Simulation summary

| formula | case | theory | remark | TS energy relative to separated reactants [eV] | activation barrier relative to the adsorbed state [eV] | reaction energy with the products still adsorbed, referenced to the separated reactants [eV] | net reaction energy with reactants and products at infinite separation [eV] |
|---|---|---|---|---|---|---|---|
| amorphous SiO2 with 4.1 OH per nm² | reaction [C2H3O2]* + HfI4 → I* + [C2H3O2]HfI3 at a full inhibitor layer of acetic acid (bound by AcOH + OH* → C2H3O2* + H2O; 3.4 per nm²), 1.45 nm² cell | ωB97M-V//r2SCAN+rVV10 | not checked against measurements; one patch of a glass that a learned potential made; the slab has a lower form | 0.32 | 2.03 | -0.74 | 0.21 |